Sr16V8O31 [P1] by r2SCAN+U → mean Bader charge on strontium atoms 1.58 e, mean Bader charge on vanadium atoms 2.10 e, mean Bader charge on oxygen atoms -1.36 e
KScW2O8 [C2/c] by r2SCAN → mean Bader charge on potassium atoms 0.87 e, mean Bader charge on scandium atoms 2.18 e, mean Bader charge on tungsten atoms 3.10 e, mean Bader charge on oxygen atoms -1.16 e
La4Rh [I4_1/amd] by r2SCAN → mean Bader charge on lanthanum atoms 0.51 e, mean Bader charge on rhodium atoms -2.04 e
Mg2GaTaN4 [Pmn21] by r2SCAN → mean Bader charge on magnesium atoms 1.70 e, mean Bader charge on gallium atoms 1.65 e, mean Bader charge on tantalum atoms 2.49 e, mean Bader charge on nitrogen atoms -1.89 e
V2WMn3 [P4/mmm] by r2SCAN → mean Bader charge on vanadium atoms 0.63 e, mean Bader charge on tungsten atoms -0.14 e, mean Bader charge on manganese atoms -0.38 e
C22H28N2O4 [P-1] by r2SCAN+rVV10 → mean Bader charge on carbon atoms 0.23 e, mean Bader charge on hydrogen atoms 0.08 e, mean Bader charge on oxygen atoms -1.18 e, mean Bader charge on nitrogen atoms -1.29 e
NiSO4 [Pnma] by r2SCAN+U → mean Bader charge on nickel atoms 1.46 e, mean Bader charge on sulfur atoms 4.10 e, mean Bader charge on oxygen atoms -1.39 e
C3H2AgN3O3 [P2_1/c] by r2SCAN+rVV10 → mean Bader charge on silver atoms 0.76 e, mean Bader charge on carbon atoms 1.00 e, mean Bader charge on oxygen atoms -0.78 e, mean Bader charge on nitrogen atoms -0.82 e, mean Bader charge on hydrogen atoms 0.51 e
La4Ru2Ag [P1] by r2SCAN → mean Bader charge on lanthanum atoms 1.06 e, mean Bader charge on ruthenium atoms -1.55 e, mean Bader charge on silver atoms -1.12 e
LiCuThSe3 [Cmcm] by r2SCAN → mean Bader charge on lithium atoms 0.93 e, mean Bader charge on copper atoms 0.26 e, mean Bader charge on thorium atoms 2.19 e, mean Bader charge on selenium atoms -1.13 e
Na3Ag2Br5 [I4/mmm] by r2SCAN+rVV10 → mean Bader charge on sodium atoms 0.87 e, mean Bader charge on silver atoms 0.52 e, mean Bader charge on bromine atoms -0.73 e
ye'elimite (Ca4Al6O12(SO4)) [I-43m] by r2SCAN → mean Bader charge on calcium atoms 1.64 e, mean Bader charge on aluminum atoms 2.57 e, mean Bader charge on sulfur atoms 3.99 e, mean Bader charge on oxygen atoms -1.62 e
LaPt2In [Amm2] by r2SCAN → mean Bader charge on lanthanum atoms 1.60 e, mean Bader charge on platinum atoms -1.10 e, mean Bader charge on indium atoms 0.60 e
C6H18CaN2O7 [C2/c] by r2SCAN+rVV10 → mean Bader charge on calcium atoms 1.66 e, mean Bader charge on carbon atoms 0.67 e, mean Bader charge on oxygen atoms -1.29 e, mean Bader charge on nitrogen atoms -1.16 e, mean Bader charge on hydrogen atoms 0.32 e
Hf2TiNi3PdAs4 [Pm] by r2SCAN → mean Bader charge on hafnium atoms 1.71 e, mean Bader charge on titanium atoms 1.40 e, mean Bader charge on nickel atoms -0.16 e, mean Bader charge on palladium atoms -0.49 e, mean Bader charge on arsenic atoms -0.96 e
Mg8Pt2Sn [C2/m] by r2SCAN → mean Bader charge on magnesium atoms 1.47 e, mean Bader charge on platinum atoms -4.38 e, mean Bader charge on tin atoms -2.99 e
(VO)2(SeO3)2·5H2O [C2/c] by r2SCAN+U+rVV10 → mean Bader charge on vanadium atoms 2.19 e, mean Bader charge on hydrogen atoms 0.65 e, mean Bader charge on selenium atoms 2.11 e, mean Bader charge on oxygen atoms -1.16 e
Y4In [C2/m] by r2SCAN → mean Bader charge on yttrium atoms 0.56 e, mean Bader charge on indium atoms -2.24 e
PdS [P42/mmc] by r2SCAN → mean Bader charge on palladium atoms 0.40 e, mean Bader charge on sulfur atoms -0.40 e
Sr3Y(BO3)3 [R-3] by r2SCAN → mean Bader charge on strontium atoms 1.66 e, mean Bader charge on yttrium atoms 2.28 e, mean Bader charge on boron atoms 2.39 e, mean Bader charge on oxygen atoms -1.60 e
LaIrSi2 [R-3m] by r2SCAN → mean Bader charge on lanthanum atoms 1.50 e, mean Bader charge on iridium atoms -2.02 e, mean Bader charge on silicon atoms 0.26 e
Ni5Si2P3 [Pbca] by r2SCAN → mean Bader charge on nickel atoms -0.05 e, mean Bader charge on silicon atoms 0.59 e, mean Bader charge on phosphorus atoms -0.31 e
Co3Zn2Ga2 [R-3m] by r2SCAN → mean Bader charge on cobalt atoms -0.28 e, mean Bader charge on zinc atoms 0.18 e, mean Bader charge on gallium atoms 0.24 e
Hf4NbN5 [I4/m] by r2SCAN → mean Bader charge on hafnium atoms 2.10 e, mean Bader charge on niobium atoms 1.48 e, mean Bader charge on nitrogen atoms -1.97 e
Y3Mg3Pd2Al [P-62m] by r2SCAN → mean Bader charge on yttrium atoms 1.55 e, mean Bader charge on magnesium atoms 1.31 e, mean Bader charge on palladium atoms -2.74 e, mean Bader charge on aluminum atoms -3.11 e
Li2MgSnBr6 [R3] by r2SCAN+rVV10 → mean Bader charge on lithium atoms 0.91 e, mean Bader charge on magnesium atoms 1.72 e, mean Bader charge on tin atoms 1.21 e, mean Bader charge on bromine atoms -0.79 e
Ca12Al14O33 [I-4] by r2SCAN → mean Bader charge on calcium atoms 1.61 e, mean Bader charge on aluminum atoms 2.56 e, mean Bader charge on oxygen atoms -1.67 e
BaZnMnTe3 [Cmcm] by r2SCAN+rVV10 → mean Bader charge on barium atoms 1.40 e, mean Bader charge on zinc atoms 0.55 e, mean Bader charge on manganese atoms 1.06 e, mean Bader charge on tellurium atoms -1.00 e
Y5AlTe4 [I4/m] by r2SCAN+rVV10 → mean Bader charge on yttrium atoms 1.61 e, mean Bader charge on aluminum atoms -1.99 e, mean Bader charge on tellurium atoms -1.51 e
HfZrAu6 [Pmm2] by r2SCAN → mean Bader charge on hafnium atoms 1.96 e, mean Bader charge on zirconium atoms 1.89 e, mean Bader charge on gold atoms -0.64 e
FrRbO2 [C2/c] by r2SCAN+rVV10 → mean Bader charge on francium atoms 0.83 e, mean Bader charge on rubidium atoms 0.82 e, mean Bader charge on oxygen atoms -0.82 e
Y3IrPtAl2Sn2 [Amm2] by r2SCAN → mean Bader charge on yttrium atoms 1.65 e, mean Bader charge on iridium atoms -3.07 e, mean Bader charge on platinum atoms -1.59 e, mean Bader charge on aluminum atoms 1.43 e, mean Bader charge on tin atoms -1.58 e